Computed values

ordered Hf$_{0.5}$Zr$_{0.5}$ in No. 62
functional: PET-OMAD, Reuss's bound at 300 K (on a structure that the potential relaxed and DFT didn't)
MLIP-predicted bulk modulus (Reuss average) at 300 K: 92 GPa

Ga$_{2}$Zn$_{2}$La in No. 139, temperature: 300
functional: PET-OMat, anharmonic (SCPH), static frequency at 300 K, on a structure that the potential relaxed and DFT didn't
static frequency of the lowest-lying zone-centre optic mode at 300 K by SCPH with a machine-learning interatomic potential: 59 1/cm

TaLi$_{2}$SbO$_{6}$ in No. 13
functional: r²SCAN
remark: without LO-TO splitting
highest-frequency Γ mode without LO–TO splitting: 830 1/cm

Li$_{2}$Te in No. 62
functional: time-dependent r2SCAN
energy loss at the strongest EEL peak by time-dependent density functional theory: 14.1 eV

Sc$_{2}$Te$_{3}$ in No. 167
functional: r²SCAN
r2SCAN electronic dielectric constant: 12.07

Li2AlGe in F-43m
functional: r²SCAN
frequency of the highest optical mode at q = 0 neglecting LO–TO splitting: 342 1/cm
lowest optical phonon frequency: 131 1/cm
rms vibrational wavenumber: 221 1/cm

Cd3HfCl6 in C2/m
functional: rev-vdW-DF2
crystal density: 4.54 g/cm3

Ba$_{2}$Na$_{2}$O in No. 72
functional: HSE06
computed bandgap: 0.00 eV

AlTeBr$_{3}$Cl$_{4}$ in No. 198
functional: r2SCAN+D4
computed bandgap: 3.14 eV

InTlNa$_{2}$Br$_{4}$ in No. 38
functional: r2SCAN+rVV10
ΔE$_{f}$: -1.29 eV atom⁻¹

ordered BaHg0.5Cd0.5Te2 in P2_1/m, temperature: 300, bands: hse06, carriers: electrons, doping: 19
functional: perturbation theory (r2SCAN)
clamped-ion permittivity ε$_{∞}$ used for AMSET transport calculations: 7.6

AlOCl in No. 29
functional: r2SCAN+rVV10
ΔE$_{f}$: -2.66 eV atom⁻¹
expt.: AlOCl (orthorhombic): formation enthalpy = -793.3 kJ/mol (298 K)